When SmPdAs (#186) is calculated with r²SCAN, the shear modulus is 43.0 GPa, the Young's modulus is 114 GPa, the Poisson ratio is 0.32, the density is 8.83 g/cm³, the hydrostatic bulk modulus is 99.7 GPa and the universal anisotropy index is 0.24.
When Ca₂Pt₄InGa₃ (#115) is calculated with r²SCAN, the shear modulus is 29.7 GPa, the Young's modulus is 82.1 GPa, the Poisson ratio is 0.38, the density is 10.2 g/cm³, the hydrostatic bulk modulus is 112 GPa and the universal anisotropy index is 0.81.